Computed values

Within r2SCAN on r2SCAN+rVV10 geometries, a surface O atom (bonded to 2 Hf, and to C of the adsorbate; level with the adsorbate-free surface's top heavy atom) beside intact adsorbed EtCOOH on clean m-HfO2(-111) (surface concentration Γ = 0.76 nm⁻²) (remark: at best metastable, as a reacted form is lower; a bond of the surface opens) is found to have a ground-state Bader charge of O of -1.27 e and a Bader charge of O with the core hole (hole charge included) of -0.75 e. Within r2SCAN on r2SCAN+rVV10 geometries, a surface O atom (bonded to 2 La, and to Zr of the adsorbate; 0.1 Å below the adsorbate-free surface's top heavy atom; one of 2 alike) beside the adsorbed product of the step O-H* + O-Zr(NMe2)3* → (O)2Zr(NMe2)2* + HNMe2 (earlier: Zr(NMe2)4 binds at O-H and loses NMe2 as HNMe2) on hydroxylated hexagonal La2O3(0001), with 10.0 OH per nm² (coverage 0.83 per nm²) (remark: one of several forms of this termination; the surface is metastable, as it has a lower form; the product may have lower forms; a little less sure, as it converged slowly) is found to have a Bader charge of O with the core hole (hole charge included) of -0.81 e. Within r2SCAN on r2SCAN+rVV10 geometries, a surface O atom (bonded to H and Zn; accepting an H bond from O; 0.6 Å above the adsorbate-free surface's top heavy atom) beside reacted B2H6 (rearranged) on hydroxylated wurtzite ZnO(0001) (5.6 bridging OH/nm²) (surface concentration Γ = 0.92 nm⁻²) (remark: the slab has an unscreened polarization field; other products may be lower) is found to have a ground-state Bader charge of O of -1.27 e and a Bader charge of O with the core hole (hole charge included) of -0.84 e. A pair made of tungsten substituting for hafnium and lanthanum substituting for hafnium (W_Hf–La_Hf) in HfZrO4 (HZO) in Pc (defect with net charge +1 in the polar orthorhombic polymorph, (001) planes occupied alternately by hafnium and zirconium) was studied in r2SCAN meta-GGA, where its q_Bader(O) for one atom 3.2 Å from the defect center equals -1.25 e, its Bader charge on a single O atom at 3.7 Å from the defect centre, the lower of 2 distinct values there equals -1.34 e, its Bader charge of one O atom 3.7 Å from the defect center (higher value of the 2 types at that distance) equals -1.23 e, its q_Bader(O) for one atom 3.9 Å from the defect center equals -1.31 e, its q_Bader(O) for one atom 4.0 Å from the defect center equals -1.32 e and its q_Bader(O) for one atom 4.1 Å from the defect center equals -1.33 e. Within r2SCAN meta-GGA, Ge on Zr's site next to N on O's site in monoclinic ZrO2 in P21/c (charge +1, on the O site with 3 Zr at 2.05 to 2.16 Å) is found to have a q_Bader(O) for one atom 5.2 Å from the defect center of -1.34 e. Within r2SCAN meta-GGA, vanadium substituting for germanium in rutile germanium dioxide (charge +1, atom: O with 1 V at 1.85 Å and 2 Ge at 1.92 to 1.95 Å, 1.9 Å from the defect) is found to have a ground-state Bader charge of O of -1.16 e and a change in O Bader charge relative to the perfect crystal of 0.13 e. A surface O atom (bonded to H and 2 Al, and to Al of the adsorbate; donating 2 H bonds to O; 0.2 Å above the adsorbate-free surface's top heavy atom) beside intact adsorbed Al(NMe2)3 on hydroxylated α-Al2O3(0001), with 15.3 bridging OH per nm² (coverage 0.73 per nm²) was studied in r2SCAN on r2SCAN+rVV10 geometries, where its ground-state Bader charge of O equals -1.56 e and its Bader charge of O with the core hole (hole charge included) equals -0.99 e. Within r2SCAN meta-GGA, Hf on Si's site next to interstitial Li in α-quartz SiO2 in P3221 (charge +1) is found to have an average net Bader charge of 2 oxygen atoms at a distance of 1.4 Å from the defect centre of -1.47 e, an average net Bader charge of 2 silicon atoms at a distance of 2.8 Å from the defect centre of 3.22 e, an average net Bader charge of 2 oxygen atoms at a distance of 2.9 Å from the defect centre of -1.42 e, an average net Bader charge of 2 oxygen atoms at a distance of 3.2 Å from the defect centre of -1.63 e, an average net Bader charge of 2 oxygen atoms at a distance of 3.6 Å from the defect centre of -1.62 e and a q_Bader(Si) for one atom 3.8 Å from the defect center of 3.22 e.